| Formula | Space group | System | Method | Remark | Result |
|---|---|---|---|---|---|
| beta-Si3N4 (0001) (clean surface) | - | O atom (bonded to C, and to Si of the surface; O-C 1.33 Å, O-surface Si 1.71 Å; one of 2 alike) of intact adsorbed dicobalt hexacarbonyl tert-butylacetylene, surface coverage 0.67 nm⁻² | r²SCAN ΔSCF on r²SCAN+rVV10 geometries | its lab check passed, but had no case like this; the surface is metastable, as it has a lower form; partly dissociated, with a bond stretched by over 18%; at best metastable, as a reacted form is lower; a bond of the surface opens; less sure, as electrons probably drifted into a level that the hole pulls down | core-level O 1s binding energy (from the vacuum level of the adsorbate-free surface, calibrated to one measured line) 537.59 eV |
| Ta2C | P-3m1 | dissolved Fe, rich limits set by the pure elements or spontaneous vacancies, ignoring other compounds | PBEsol on r²SCAN geometries | the same calculation in r2SCAN missed its lab check | equilibrium activation energy of diffusion by Ta vacancies, from its most stable site (Ta-rich) 7.99 eV; equilibrium activation energy of diffusion by Ta vacancies, from its most stable site (C-rich) 6.99 eV |
| H interstitial near the interface of pseudomorphic Al0.5Ga0.5N with GaN(0001) | - | GaN side of interface 1 ((0001) Ga face, adjoining Al0.5Ga0.5N), distance 2.7 Å, bonded neighbors 1 N for charge +1 and 3 Ga for charge -1 | hybrid DFT (HSE06) | one site in one model; its depth differs with its charge; this method missed its lab check | transition level above valence band of GaN (+1/-1) 2.85 eV; transition level below conduction band of GaN (+1/-1) 0.36 eV; transition level above valence band of Al0.5Ga0.5N (+1/-1) 3.26 eV; transition level below conduction band of Al0.5Ga0.5N (+1/-1) 0.89 eV |
| cubic CuPd | #221 | shear plane (110), shear direction [1-11], remaining stresses zero | DFT (r2SCAN) | so low a stress is rough, and there may be a later peak; past the first instability in r2SCAN | true shear stress (at 7% shear strain) 1.31 GPa; true shear stress (at 7.9% shear strain) 1.35 GPa; true shear stress (at 8.8% shear strain) 1.37 GPa; true shear stress (at 10.5% shear strain) 1.41 GPa; true shear stress (at 11.4% shear strain) 1.41 GPa; true shear stress (at 11.8% shear strain) 1.41 GPa |
| Ga-Zn-O in the amorphous phase (Ga:Zn at. ratio 2:1) | - | Ga atom (neighbours O at 1.87, 1.91 and 1.94 Å; nearest metal Zn at 2.85 Å; 3.33 Å from the defect) with the most spin in its sphere at an O vacancy holding one H (charge 0; as H on metal; the missing O was bonded to 2 Ga and 2 Zn; nearest metals Zn at 1.9 Å, Ga at 2.0 Å, Zn at 2.4 Å, Ga at 2.4 Å and Zn at 3.4 Å) | DFT (r2SCAN) | a learned potential made the glass; it may ionize in a larger cell; this form is never the stable one in HSE06 | net s spin on the atom (in its PAW sphere) 0.141 electrons; net p spin on the atom (in its PAW sphere) 0.076 electrons; net d spin on the atom (in its PAW sphere) 0.010 electrons |
| Zn2SnO4 (P4122) doped to 3.1×10²¹ cm⁻³ with Si on the Zn sublattice (12.5% of sites) | - | periodic array of neutral dopants, site beside 4 O, at the undoped r2SCAN lattice, lowest competing form, site symmetry 2 | DFT (r2SCAN) | not checked against measurements | energy relative to the preferred form with site symmetry 1 0.35 eV; mean nearest-neighbor distance of Si 1.659 Å; shortest nearest-neighbor distance of Si 1.655 Å; longest nearest-neighbor distance of Si 1.662 Å; displacement of Si from the lattice site 0.04 Å |
| bare cubic TaN(100), distorted | - | etch step O2(g) → 2 O (each on 1 Ta) (O2 breaking its O-O bond), 1.54 nm^2 surface supercell | rev-vdW-DF2//r²SCAN+rVV10 | not checked against measurements; its electronic state is in doubt; the ideal slab's distortion is peculiar to this cell | adsorption energy before reaction (negative if bound) -3.93 eV; reaction energy (from the separated reactants to the product) -7.87 eV |
| monoclinic HfO2 | - | complex formed by a carbon-on-oxygen substitution and a magnesium-on-hafnium substitution, charge 0, spin 1, on the O site with 3 Hf at a mean 2.08 Å, about C1 symmetry, nucleus: Mg with 6 O at 1.99 to 2.31 Å and 1 C at 2.36 Å, part of the defect, 2.36 Å from the atom with the most spin | DD-PBE0 on HSE06 geometries | the ground state is unsure | net spin on the atom (in its Voronoi cell) 0.025 electrons |
| Re_i in amorphous Ni50Ta50 | - | geometry-optimized from the largest cavities, site average | DFT (r2SCAN) | this method missed its lab check; a learned potential made the glass; single hops understate the barrier to diffusion | barrier of the easiest single hop 1.45 eV |
| alpha-quartz GeO2 | #152 | complex formed by a nitrogen-on-oxygen substitution and an yttrium-on-germanium substitution, charge +1, spin 1/2, about C1 symmetry, nucleus: N with 1 O at 1.33 Å, 1 Ge at 1.89 Å and 1 Y at 2.37 Å, part of the defect and with the most spin | r²SCAN on HSE06 geometries | a lower, rearranged state exists; in a test radical the isotropic part was over 25% off the all-electron value | isotropic ¹⁴N hyperfine coupling a 48.1 MHz; axial ¹⁴N hyperfine coupling b (A∥ = a + 2b) 36.0 MHz |
| In-Ga-O in the amorphous phase (In:Ga at. ratio 3:1) | - | O atom (neighbours In at 2.02 Å (which has 4 O), In at 2.12 Å (5 O), In at 2.13 Å (6 O); 3.0 Å from the defect) at an O vacancy holding one H (charge +1; as H on metal; the missing O was bonded to 3 In and 1 Ga; nearest metals In at 2.0 Å, In at 2.4 Å, Ga at 2.5 Å, In at 2.6 Å and In at 2.8 Å) | HSE06 ΔSCF on r²SCAN geometries | not checked against measurements; a learned potential made the glass; includes a lasting rearrangement of the glass; without the cell's charged background, about 0.2 eV higher per unit of positive charge | core-level O 1s binding-energy shift (relative to its element's mean in the defect-free film) -0.38 eV |
| Ga-Zn-O in the amorphous phase (Ga:Zn at. ratio 5:1) | - | O atom (of a hydroxyl; neighbours Ga at 1.87 Å (which has 4 O), Ga at 2.19 Å (5 O); H at 0.972 Å; 0.97 Å from the defect) at interstitial H (charge +1; as a hydroxyl; nearest metals Ga at 2.3 Å, Ga at 2.8 Å, Ga at 2.9 Å, Zn at 2.9 Å and Ga at 3.1 Å), broadened by 1 eV, energy scale aligned to the experimental peak of ZnO | r²SCAN with a full core hole | such values missed their lab check; a learned potential made the glass | onset of the O K-edge absorption (where the cross-section reaches 0.25 Mb) 533.64 eV; centroid of the O K-edge absorption (over 528 to 548 eV) 539.12 eV; peak energy of the O K-edge absorption (1st of 2 peaks) 536.3 eV; peak energy of the O K-edge absorption (2nd of 2 peaks) 539.2 eV |